| compound | symmetry | theory | remark | heat of formation [eV per atom] | measured |
|---|---|---|---|---|---|
| PdIr2Si3 | P4mm | LDA | - | -0.5 | - |
| HfSnS4 | Pc | PBEsol | - | -0.9 | - |
| Ta2W3N5 | Cm | LDA | doubtful: it includes the strain energy of another functional's geometry | -0.9 | - |
| LiVH4 | I41md | PBE | not the ground state; doubtful: it includes the strain energy of another functional's geometry | 0.0 | - |
| MnAgAl2 | P4/mmm | MACE-MPA-0 (machine-learned potential) | - | -0.2 | - |
| Pb2ScTaO6 | Pmm2 | SevenNet-0 (machine-learned potential) | doubtful: it includes the strain energy of another functional's geometry | -2.4 | - |
| In2NSb | P3m1 | r²SCAN | - | 0.1 | - |
| PbZn3Se2Te2 | Cm | MACE-MPA-0 (machine-learned potential) | - | -0.5 | - |
| ideal beta-cristobalite germanium oxide | - | LDA | - | -1.7 | GeO2 (hexagonal, P3121): formation enthalpy -551 kJ/mol (298 K) |
| Zr2S3Se | P3m1 | SevenNet-l3i5+D3(BJ) (machine-learned potential) | - | -1.5 | - |
| Sb2BiClI2 | Pmc21 | PBE+D3(BJ) | - | -0.4 | - |
| Mg2LaTaN4 | I-4m2 | PET-OMat-S (machine-learned potential) | - | -1.0 | - |